LaY2In (space group I-4m2), (100) surface, 4.8 Å film by DFT-r2SCAN -> E_vac − EF 2.74 eV
Cd3Hg2Se5 (space group Cm), neutral Se interstitial, 30-atom cell by TASK -> computed largest eigenvalue gap in the neighborhood of the Fermi level 0.649 eV, computed energy of the lowest unoccupied state relative to the highest occupied state 0.649 eV
BaCoLa2O12SrTe2 (space group R3, rhombohedral) by r²SCAN+rVV10 -> electron effective mass 4.32 m₀
HfSb2 (space group P4/nmm), neutral Hf vacancy, 24-atom cell, Sb-rich by DFT-r2SCAN -> E_form 1.33 eV
Ca5LaN4(100) (space group C2/m, monoclinic), t_film = 22.7 Å by DFT-PBEsol -> E_vac − EF 3.07 eV
CoOs3V4 (space group Im-3m, cubic) by OFR2 (remark: doubtful: it includes the strain energy of another functional's geometry) -> formation enthalpy -0.27 eV per atom
GaPtV6 (space group Pm-3, cubic), Zn_{Ga} center, site fraction 1/4 by PET-OMat-S (machine-learned potential) -> energy of substitution 0.86 eV
UB2C (space group R-3m), N substituting for C, 1 in 6 by DFT-PBEsol -> electronic density of states near the Fermi level (within about 0.4 eV) 0.967 states/eV per atom, spin polarisation in the vicinity of the Fermi level 25.45 %, total spin moment ms of the cell 8.566 μB, maximum site-projected spin moment 1.388 μB
Al4As4GaInSb2 (space group Cm, monoclinic) by r²SCAN+D3(BJ) (remark: doubtful: it includes the strain energy of another functional's geometry) -> mixing enthalpy with respect to Cm InGaAl4Sb6 and Cm InGaAl4As6 25.98 meV atom⁻¹
BaLaNO(11-20) (space group R3m, rhombohedral), t_film = 9.4 Å by TM -> computed lowest direct bandgap 0.785 eV
As2Ni4Yb(001) (space group P4_2/mnm, tetragonal), t_film = 3.7 Å by r²SCAN+rVV10 (remark: doubtful: it includes the strain energy of another functional's geometry) -> surface energy per unit area 1.77 J m⁻²
NO3Zr8 (space group C2/m, monoclinic), C_{i}^0 center, cell size N_atoms = 36 by DFT-r2SCAN -> maximum host-atom displacement 0.152 Å
Ba2SiSnZn2(11-20) (space group P-6m2, hexagonal), t_film = 4.5 Å by HISS -> computed lowest direct bandgap 1.008 eV
F5VZn (space group C2/c, monoclinic), O_{F} center (site 1 of 3), 10% O doping by MS0 -> computed energy of the lowest unoccupied state relative to the highest occupied state 1.594 eV
GaMgPt2 (space group P4/mmm, tetragonal), Ag_{Pt} center, site fraction 1/16 by PET-OMat-S (machine-learned potential) -> energy of substitution 1.41 eV
UTi2O6 (space group C2/m), (010) surface, 5.6 Å film by EV93 (remark: doubtful) -> E_vac − EF 3.10 eV
Ir3Rh (space group P6_3/mmc, hexagonal) by r²SCAN-L -> volume 14.4 Å³ per atom
Fe13Sn3 (space group Pm-3m, cubic) by DFT-r2SCAN -> electronic density of states near the Fermi level (within about 0.4 eV) 0.581 states/eV per atom, spin polarisation in the vicinity of the Fermi level -43.15 %, maximum site-projected spin moment 2.898 μB
Al3GaIn3N7 (space group Cm, monoclinic), P_{N} center (site 7 of 7), site fraction 1/21 by DFT-r2SCAN -> lattice constant a 14.47 Å, lattice parameter b 3.305 Å, c 8.144 Å, mean dopant-site bond length (CN = 4) 2.302 Å, volume change per atom 2.958 %
AlN3Zr4 (space group P6_3/mmc, hexagonal), Al_{N}^0 center (site 2 of 2), cell size N_atoms = 48 by DFT-PBEsol -> electronic density of states near the Fermi level (within about 0.4 eV) 0.291 states/eV per atom
Ag2MgS4Sn (space group P-42m, tetragonal), Zn_{Ag} center, site fraction 1/8 by SevenNet-l3i5+D3(BJ) (machine-learned potential) -> energy of substitution -1.08 eV
MgPt2In, (100) film, about 8 Å thick ({110} on the underlying tetragonal axes), with Al for the outermost In by DFT-PBEsol -> electronic density of states near the Fermi level (within about 0.2 eV) 0.428 states/eV per atom
NiPt9Sc2 (space group P4/mmm, tetragonal) by PBEsol+DMFT -> maximum dynamically screened moment of a d shell in the paramagnetic state 0.447 μB, maximum instantaneous local moment of a d shell 1.044 μB
VAlO3 (space group P21/m), (100) surface, 4.9 Å film by DFT-HSE06 (remark: not the ground state) -> electron affinity 3.65 eV